compound & symmetry & system & functional & remark & result \\
\hline
gaseous Ti(NMe2)2(OH)⁺ & - & cation of: bis(dimethylamido)(hydroxo)titanium & ωB97M-V//ωB97X-D3(BJ) & - & ground-state spin multiplicity 1 \\
(100)-oriented Si slab with a 2×1 reconstruction and every dimer atom singly terminated by H & - & one impact of a neutral 25 eV He atom, incident along the normal, on a line that passes 1.92 Å from Si 1.2 Å below the top and 0.14 Å from Si 2.5 Å below the top, slab at 0 K, depths below the host's highest atom, negative above it & r²SCAN molecular dynamics & the pseudopotentials make the closest collision's repulsion too low; one trajectory, not a mean & kinetic energy of the projectile (at 12.1 fs) 9.11 eV; kinetic energy of the projectile (at 13.1 fs) 1.17 eV; kinetic energy of the projectile (at 18.8 fs) 14.14 eV; kinetic energy of the projectile (at 23.6 fs) 15.21 eV; kinetic energy of the projectile (at 30.8 fs) 15.38 eV; kinetic energy of the projectile (at 35.6 fs) 15.48 eV \\
amorphous InGaZnO$_{4}$ with an amorphous SiO$_{2}$ overlayer & - & Ga atom (bonded to 5 O at 1.91 to 1.97 Å; 0.3 Å into the amorphous InGaZnO4 from the interface) in a stack & HSE & one small model of the interface & intrinsic-atomic-orbital (IAO) charge of Ga (ground state) 1.12 e \\
electron attachment to an isolated TeO(OH) molecule with dissociation into neutral TeO and the OH⁻ anion & - & - & B2GP-PLYP-D3(BJ)//ωB97X-D3(BJ) & not checked against measurements & thermochemical threshold energy at 0 K 0.91 eV \\
a-Al$_{2}$O$_{3}$ with F coverage of 7.2 nm⁻² & - & N atom (bonded to N) of intact adsorbed N2O, at a coverage of 0.90/nm² & PBEsol ΔSCF on r²SCAN+rVV10 geometries & its lab check passed, but had no case like this; one small patch, and a learned potential made the glass; the surface is metastable, as it has a lower form; less sure, as electrons probably drifted into a level that the hole pulls down & core-level N 1s binding energy (from the vacuum level of the adsorbate-free surface, calibrated to one measured line) 409.16 eV \\
a-InGaZnO$_{4}$ cooled at a rate of 3 × 10¹² K/s & - & O atom (of a hydroxyl; neighbours Zn at 2.02 Å (which has 4 O), In at 2.15 Å (6 O), In at 2.46 Å (6 O); H at 0.969 Å; 0.97 Å from the defect) at interstitial H (charge +1; as a hydroxyl; nearest metals Zn at 2.4 Å, In at 2.6 Å, In at 2.7 Å, In at 2.8 Å and In at 2.8 Å) & HSE06 on r²SCAN geometries & such values missed their lab check; a learned potential made the glass & quadrupole coupling C_Q of ¹⁷O -6.11 MHz; field-gradient asymmetry η 0.46 \\
adsorbed H$_{2}$Se on clean anatase-TiO$_{2}$(101) & - & coverage 0.86 × 10¹⁴ cm⁻², molecular state & r²SCAN+rVV10 & - & shortest bond from adsorbate Se to surface Ti 2.90 Å; largest change in Se-H bond length on adsorption 0.010 Å \\
Sn(NMe2)4 adsorbed on bare Cu(111) & - & coverage 0.67 per nm², intact & vdW-DF2 & partly dissociated, with a bond stretched by over 18%; at best metastable, as a reacted form is lower in r2SCAN+rVV10 & shortest bond from adsorbate N to surface Cu 2.09 Å \\
the gas-phase reaction MoOBr4 → MoBr4 + O & - & - & rev-vdW-DF2//PBE0-D3(BJ) & not checked against measurements & reaction enthalpy at 298 K 543.8 kJ/mol \\
HfZrO4 & Pc & Co on Hf's site, net spin 3 μB at charge -2 and 2 μB at charge -3 & HSE & from an extrapolated curve; such values missed their lab check & relaxation energy (charge -3, from the geometry of charge -2) 0.94 eV; Huang Rhys factor (charge -3, from the geometry of charge -2) 40 \\
Ru(EtCp)2 adsorbed on bare bixbyite Y2O3(111) & - & coverage 0.52 × 10¹⁴ cm⁻², molecular state & RPBE-D3//r²SCAN+rVV10 & not checked against measurements & adsorption energy (negative if bound) -1.23 eV \\
C14 Laves phase KAu2 & P63/mmc & r2SCAN structure & PBEsol + Boltzmann transport with a constant mean free path & not checked against measurements & transverse orbital magnetoresistance Δρ/ρ (averaged over three axes, with field times mean free path at 100 T nm) 0.81 %; transverse orbital magnetoresistance Δρ/ρ (averaged over three axes, with field times mean free path at 1000 T nm) 30 %; longitudinal orbital magnetoresistance Δρ/ρ (averaged over three axes, with field times mean free path at 100 T nm) 0.24 %; longitudinal orbital magnetoresistance Δρ/ρ (averaged over three axes, with field times mean free path at 1000 T nm) 7.6 % \\
the gas-phase dissociation Rh(C5Me5)(CO)2 → Rh(C5Me5)(CO) + CO & - & - & ωB97M-V//ωB97X-D3(BJ) & not checked against measurements; a ground state's spin is unsure & bond dissociation energy at 0 K 2.13 eV \\
vacancy of W in free-standing monolayer WSe2 (2H) under 2% biaxial compression & - & - & HSE & not checked against measurements & formation energy when neutral (from bcc W) 6.20 eV; formation energy when neutral (W-rich) 6.20 eV; formation energy when neutral (Se-rich) 4.29 eV \\
an N dangling bond (backed by three Ga) near the interface of Si3N4 on the polar faces of GaN & - & 0.8 Å into the GaN from interface 2, the N face, (000-1), of GaN against Si3N4, total charge 0, reaction: N-H + H′2 → N-H′ + HH′ & r²SCAN+rVV10 & one path at one site in one model; an end point may not be fully relaxed; the path dips below its start; not checked against measurements & energy of the initial state relative to the neutral passivated site alone and H2 in the gas 0.26 eV \\
oxygen vacancy (V_O) close to the interface between amorphous HfO$_{2}$ and amorphous In$_{3}$GaZn$_{2}$O$_{8}$ & - & a-In$_{3}$GaZn$_{2}$O$_{8}$ side, 2.5 Å from interface 1, local coordination 3 In + 1 Zn & TASK & one site in one model; shallow levels aren't counted; a lower structure may be missing & stable charge with the Fermi level at the VBM of amorphous In3GaZn2O8 2 e; stable charge with the Fermi level at the CBM of amorphous In3GaZn2O8 0.00 e \\
an adlayer of atomic C on Rh(111) & - & 1.01 nm² cell & rev-vdW-DF2 & the surface itself rearranges & mean formation energy per adsorbate (12.9 per nm², against CH4(g) and H2(g)) 2.62 eV \\
the reaction CHCHC(CC)CHCHCC* → CCHC(CC)CHCHCC* + H* on Ru(0001) & - & - & optB88-vdW//rev-vdW-DF2 & not checked against measurements & reaction energy (each species adsorbed separately) -0.29 eV \\
Pt2Mo-type Ni$_{2}$V & Immm & - & GGA-PBEsol & not checked against measurements & squared Drude plasma energy (along a) 47.3 eV²; squared Drude plasma energy (along b) 29.3 eV²; squared Drude plasma energy (along c) 10.8 eV² \\
gaseous GaH2(OH)⁺ & - & doublet, cation of: dihydrido(hydroxo)gallium & ωB97X-D3(BJ) & - & zero-point energy 0.661 eV; lowest harmonic wavenumber 230 cm-1; highest harmonic wavenumber 3642 cm-1 \\
hydroxylated α-cristobalite SiO$_{2}$(101) with 4.9 single silanols per nm² & - & reaction O-Ta(NMe2)4* + H → O-Ta(NMe2)3(NMeCH2)* + H2 (hydrogen abstraction by a radical; following O-H* + Ta(NMe2)5 → O-Ta(NMe2)4* + HNMe2; the grafted Ta is bonded to one O of the surface), A = 1.63 nm² per surface cell & r²SCAN+rVV10 & - & Bader charge of the reacting C atom at the transition state 0.35 e \\
single Ir adatom at a B-type step on Ir(111) with Cu in every other edge site & - & - & transition-state theory on PBEsol with r²SCAN+rVV10's prefactor & the same calculation in r2SCAN+rVV10 missed its lab check on barriers; the adatom is metastable, as it's lower once it enters or rearranges the surface; the added element's arrangement is assumed & rate per path of hopping along the step's foot (25 °C) 2.8 s⁻¹; rate per path of hopping along the step's foot (100 °C) 650 s⁻¹; rate per path of hopping along the step's foot (250 °C) 320000 s⁻¹; rate per path of hopping along the step's foot (400 °C) 9.9e+06 s⁻¹ \\
Cl_O in amorphous In-Ga-Zn-O (In:Ga:Zn = 5:1:3) & - & charge -1, as a chloride ion, with two electrons trapped near it, with Cl bonded to Zn at 2.26 Å, Ga at 2.29 Å, In at 2.69 Å & r²SCAN & a learned potential made the glass; in a larger cell the conduction band may take its electrons & highest harmonic wavenumber of the defect's atoms, with the host held 339 cm-1; Bader charge of that Cl -0.67 e \\
wurtzite Al0.83Sc0.17N with compensating vacancies on 4.17% of the cation sites and compensating vacancies on 4.17% of the N sites & - & stress-free, one quasi-random Al38Sc8N46 cell & HSE & - & lattice constant a 3.205 Å; lattice constant c 4.951 Å \\